GGA-PBE run on HfZrGe2O8 [P-4m2] finished: hole mass (harmonic mean over directions) = 1.652 m_e
r²SCAN run on SnGeSi2O8 [P3], biaxially strained by +2.4% in the (0001) plane, cell otherwise fixed finished: hole mass (harmonic mean over directions) = 2.593 m_e, energy relative to the unstrained cell = 3.220 meV/atom, mean in-plane stress, positive in tension = 1.491 GPa